vdW-DF-cx predicts that LaCoBC (P4/nmm) (remark: doubtful: it includes the strain energy of another functional's geometry) has a ΔH_f of -0.3 eV atom⁻¹.
HSE06 gives beryllium-site copper in Ag₂BeSe₄Sn (I4̄2m) (substituted fraction x = 1/4) a computed largest energy gap near the Fermi level of 0.516 eV and a computed HOMO-LUMO gap of 0.000 eV.
revTPSS predicts that selenium-site chlorine (site 5 of 7) in Hf₃Se₇TeZr (P3m1) (substituted fraction x = 1/21) (remark: doubtful: it includes the strain energy of another functional's geometry) has a substitutional energy of -0.3 eV.
HSE06 gives CoMnNi₂Pt₂(110) surface (P2/m) (13.7 Å slab) a DOS near E_F (about ±0.2 eV) of 0.224 states/eV per atom, a spin polarization near the Fermi level of -14.19 % and a maximum local spin moment of 4.266 μB.
HISS predicts that aluminum-site cadmium in β1-AlCu₃ (doped with 25% cadmium) (remark: doubtful: the k-mesh, or the interpolation on it, may be too coarse) has a DOS near E_F (about ±0.4 eV) of 0.234 states/eV per atom.
PET-OMAD-S (machine-learned potential) predicts that In₅Rh₂Zn (P4₂/m) has a C44 of 52.67 GPa, a VRH Poisson's ratio of 0.303, a polycrystalline longitudinal elastic wave velocity v_l of 4.207 km/s, a polycrystalline shear wave velocity of 2.235 km/s and a Debye temperature from elastic constants of 269.5 K.
vdW-DF3-opt2 predicts that gallium-site indium in CGaNb₂ (R3̄m) (substituted fraction x = 1/7) has a substitutional energy of 0.5 eV.
PBEsol gives GeKTe₃(001) surface (P1̄) (6.5 Å slab) an IP of 3.9 eV.